formula & space group & case & theory & remark & result \\
\hline
zirconium(III) nitride (ZrN) & Fm-3m, #225 & ruthenium atoms randomly occupying zirconium lattice sites, concentration 6% on the zirconium sublattice, 2.9 per 100 sites overall & r²SCAN on PBEsol geometries & - & rough share of the projected density of states at the Fermi level (on Zr) 75 %; rough share of the projected density of states at the Fermi level (on N) 17 %; rough share of the projected density of states at the Fermi level (on Ru) 8 % \\
O interstitial in amorphous In-Ga-O (In:Ga = 2:1) & - & site hosting a peroxo group at defect charge 0, one O neighboring Ga at 2.07 Å and In at 2.31 and 2.55 Å, its partner In at 2.14 and 2.19 Å, Fermi level at the bottom of the conduction band, with respect to 1/2 O$_2$ & HSE06 hybrid DFT & a learned potential made the glass; not checked against measurements, and a related check on crystals missed; a single hole may be bound too weakly; one site in one model & formation energy (charge -1) 0.55 eV \\
H-decorated V_N near the interface between Si$_3$N$_4$ and the polar GaN surfaces & - & in the GaN, 6.0 Å away from interface 2 with Si$_3$N$_4$, nitrogen face (000-1) & HISS & one site in one model; a metastable level in HSE06; the same calculation in HSE06 missed its lab check & transition level above valence band of GaN (+1/0) 2.40 eV \\
interstitial H in amorphous In-Ga-Zn oxide (In:Ga:Zn = 2:2:1) & - & 168-atom sample no. 7 & DD-PBE0 + transition-state theory with r²SCAN prefactors & a learned potential made the glass; the activation energy is too high, to judge by measurements & activation energy of the defect's diffusivity (charge +1, 100 to 400 °C) 1.04 eV; log10 of the diffusivity's Arrhenius prefactor in cm²/s (charge +1, 100 to 400 °C) -1.7 \\
SiO$_2$-on-silicon system with (001) substrate orientation & - & O atom (bonded to 2 Si at 1.60 to 1.67 Å with an angle of 156°; 3.5 Å from the defect's centre; 0.4 Å into the amorphous SiO2 from the interface) at a Si dangling bond (backed by three Si) (charge -1; 0.5 Å into the Si from the interface) in a stack & PBEsol ΔSCF on HSE06 geometries & atoms' shifts narrowly missed their lab check; one small model of the interface & core-level O 1s binding-energy shift (relative to the mean line inside the amorphous SiO2 without the defect) -1.53 eV; initial-state part of the O 1s shift (relative to the mean line inside the amorphous SiO2 without the defect) -0.47 eV; final-state (screening) part of the O 1s shift (relative to the mean line inside the amorphous SiO2 without the defect) -1.06 eV \\
In2O3 (Ia-3) with Se on 1.04% of the O sites (4.8×10²⁰ cm⁻³) & - & periodic array of neutral dopants, at the undoped r2SCAN lattice, no spin-orbit coupling & LAK on r²SCAN geometries & not checked against measurements & number of free carriers per dopant in the host's bands 0.00 \\
individual manganese adatom on the surface of monolayer 1T-PtSe$_2$ & - & - & r²SCAN+rVV10 & may depend on the cell and k-mesh & distance to the nearest Se atom (at the easiest hop's saddle) 2.33 Å; height above the clean surface's outermost atom (at the easiest hop's saddle) 0.34 Å; Bader charge (at the easiest hop's saddle) 1.05 e; magnitude of its Hirshfeld spin moment (at the easiest hop's saddle) 4.06 μB \\
Mg-W co-doped wurtzite GaN with 6.25% Mg and 2.08% W on the cation sites & - & stress-free, Ga$_{44}$Mg$_3$WN$_{48}$ SQS supercell, one configuration & HSE06 on r²SCAN+rVV10 geometries & this method missed its lab check & calculated band gap (counting any defect levels) 2.6 eV \\
normal spinel magnesium aluminium oxide & - & Fe interstitial defect (Fe$_\text{i}$) & HSE06 hybrid DFT & a lower state may be missing; this method missed its lab check on levels & emission width at 300 K (hole capture at charge +1) 0.79 eV \\
a-GaZnO (Ga:Zn = 5:1) & - & Ga atom (bonded to 5 O at 1.88 to 1.98 Å), defect-free, melt-quenched sample 3 & r²SCAN with semicore states & such values missed their lab check; a learned potential made the glass & quadrupole coupling C_Q of ⁷¹Ga 27.1 MHz \\
Ti$_2$AlC & P6$_3$/mmc, #194 & Zr dopant on a Ti site (ZrTi) & r2SCAN meta-GGA & - & Bader charge of Zr 1.53 e; magnetic moment of Zr 0 μB; relaxation volume 7.4 Å³; shortest Zr-C distance 2.23 Å \\
SiO$_2$ (nitrided) on SiC (4H polytype, (11-20) plane) & - & O atom (bonded to 2 Si at 1.59 to 1.74 Å with an angle of 128°; 2.2 Å from the defect's centre; 4.0 Å into the amorphous SiO2 from the interface) at interstitial H (charge -1; 3.5 Å into the amorphous SiO2 from the interface) in a stack & r²SCAN ΔSCF on HSE06 geometries & atoms' shifts narrowly missed their lab check; one small model of the interface & core-level O 1s binding-energy shift (relative to the mean line inside the amorphous SiO2 without the defect) -2.32 eV \\